Computed values

At the HSE06 on r2SCAN geometries level, an O atom (bonded to 3 Zn; to 1 In and 3 Zn without the defect; 2.10 Å from the defect) at interstitial H (charge +1; as a hydroxyl; nearest metals Zn at 2.4 Å, In at 2.7 Å, In at 2.9 Å, Zn at 2.9 Å and In at 2.9 Å) in a-InGaZnO4 (remark: such values missed their lab check; a learned potential made the glass; includes a lasting rearrangement of the glass) shows a nuclear quadrupole coupling constant C_Q of ¹⁷O of 2.74 MHz.